Compound, Space group, Case, Theory, Energy in PBEsol above the mixture of its competing phases [meV per atom]
TaRu4Al3, Im-3m, compare: mixture, PBEsol against the same mixture relaxed again, 20